Ru(0001)-(2×2) with 0.25 ML of O in hcp sites, surface Ru atom (bonded to 9 Ru, and to N of the adsorbate; 1.1 Å below the adsorbate-free surface's top heavy atom; one of 2 alike) beside reacted Sn(NMe2)4 (split into C6H18N3Sn (on Ru) and C2H6N (on Ru)), at a coverage of 0.99/nm²; r²SCAN on r²SCAN+rVV10 geometries (remark: other products may be lower); Bader charge of Ru (ground state) 0.15 e; Bader charge of Ru (with the core hole, counting its charge) -0.15 e; range of the initial-state Ru 3d5/2 shifts over the like atoms (highest less lowest) 0.28 eV
an extra Ru atom in amorphous Ru50Zr50, relaxed from the largest voids, mean over sites; DFT-r2SCAN (remark: a learned potential made the glass); Bader charge of Ru (at rest) -1.38 e; Bader volume of Ru (at rest) 21.6 Å³; magnetic moment of Ru (at rest) 0.0 μB; distance from Ru to its nearest atom (at rest) 2.53 Å
interstitially incorporated Ru in amorphous HfSiO4, defect charge +2, ensemble average over cells; DFT-r2SCAN (remark: a learned potential made the glass); Bader charge of Ru (at the start of migration) 1.24 e; net spin moment (at the start of migration) 2.7 μB; distance from Ru to its nearest atom (at the start of migration) 2.05 Å; strain energy of the glass (at the start of migration) 2.35 eV
HfB2 [#191], vacancy-assisted Ru migration, substituting for Hf, as a complex with a vacant Hf site; DFT-r2SCAN; Bader charge of Ru (in the lowest state) 0.27 e; magnetic moment of Ru (in the lowest state) 0.0 μB; relaxation volume (in the lowest state) -7.5 Å³; shortest Ru-B distance (in the lowest state) 2.42 Å; shortest Ru-Hf distance (in the lowest state) 3.06 Å
Zr-site Ru in amorphous ZrB2, site average; DFT-r2SCAN (remark: a learned potential made the glass); Bader charge of Ru -0.17 e; Bader volume of Ru 16.8 Å³; magnetic moment of Ru 0.0 μB; distance from Ru to its nearest atom 2.21 Å
RuAl(110) (clean surface), surface Ru atom (bonded to 6 Al and 4 Ru, and to Zn of the adsorbate; level with the adsorbate-free surface's top heavy atom; one of 2 alike) beside reacted ZnMe2 (split into CH3Zn (on Ru) and CH3 (on Al and Ru)), at a coverage of 1.00/nm²; r²SCAN on r²SCAN+rVV10 geometries (remark: other products may be lower); Bader charge of Ru (ground state) -1.84 e; Bader charge of Ru (with the core hole, counting its charge) -1.67 e
one Ru atom on free-standing monolayer 1H-MoS2 with one S vacancy in the upper face, at 6% biaxial tension, where it lands from below; r²SCAN+rVV10; Bader charge of Ru 0.11 e; Hirshfeld moment of Ru 0.09 μB; net spin moment 0 μB; shortest Ru-S distance 2.28 Å; shortest Ru-Mo distance 2.43 Å
TiN [#225], Ru atom occupying a N lattice site; DFT-r2SCAN; Bader charge of Ru -1.30 e; magnetic moment of Ru 0.0 μB; relaxation volume 13.8 Å³; shortest Ru-Ti distance 2.30 Å
one Ru atom on free-standing graphene with a divacancy whose 4 rim atoms are alternately substituted by N and O, as adsorbed; r²SCAN+rVV10; Bader charge of Ru 0.96 e; Hirshfeld moment of Ru 1.08 μB; net spin moment 2 μB; shortest Ru-C distance 1.94 Å; shortest Ru-O distance 1.98 Å; shortest Ru-N distance 2.08 Å
interstitially incorporated Ru in amorphous Ta36Si14N50, initially placed in the largest voids and relaxed, averaged over sites; DFT-r2SCAN (remark: a learned potential made the glass); Bader charge of Ru (at the easiest hop's saddle) -0.22 e; Bader volume of Ru (at the easiest hop's saddle) 17.0 Å³; magnetic moment of Ru (at the easiest hop's saddle) 0.0 μB; distance from Ru to its nearest atom (at the easiest hop's saddle) 2.11 Å
TaC [#225], Ru atom occupying a Ta lattice site; DFT-r2SCAN; Bader charge of Ru 0.72 e; magnetic moment of Ru 0.0 μB; relaxation volume -1.4 Å³; shortest Ru-C distance 2.24 Å
MoP [#187], Ru atom occupying a P lattice site; DFT-r2SCAN; Bader charge of Ru -0.44 e; magnetic moment of Ru 0.0 μB; relaxation volume 5.5 Å³; shortest Ru-Mo distance 2.54 Å; shortest Ru-P distance 3.11 Å
one ruthenium atom on an unsupported, defect-free monolayer of 1H-WSe2, as adsorbed; r²SCAN+rVV10; Bader charge of Ru 0.20 e; Hirshfeld moment of Ru 1.45 μB; net spin moment 2 μB; shortest Ru-Se distance 2.37 Å; shortest Ru-W distance 2.76 Å
bare AlN(10-10), Ru atom (bonded to 5 C, and to 2 N and 2 Al of the surface) of intact adsorbed RuCp2, coverage 1.08 per nm²; r²SCAN on r²SCAN+rVV10 geometries (remark: partly dissociated, with a bond stretched by over 18%); Bader charge of Ru (ground state) 0.57 e; Bader charge of Ru (with the core hole, counting its charge) 0.34 e; adsorbate's gain of Bader electrons with the core hole (which overstates the charge transfer) 0.50
interstitially incorporated Ru in amorphous WN, initially placed in the largest voids and relaxed, averaged over sites; DFT-r2SCAN (remark: a learned potential made the glass); Bader charge of Ru (at the easiest hop's saddle) 0.39 e; Bader volume of Ru (at the easiest hop's saddle) 15.0 Å³; magnetic moment of Ru (at the easiest hop's saddle) 0.0 μB; distance from Ru to its nearest atom (at the easiest hop's saddle) 1.98 Å
Zr-site Ru in amorphous Ni50Zr50, site average; DFT-r2SCAN (remark: a learned potential made the glass); Bader charge of Ru -1.00 e; Bader volume of Ru 20.4 Å³; magnetic moment of Ru 0.0 μB; distance from Ru to its nearest atom 2.52 Å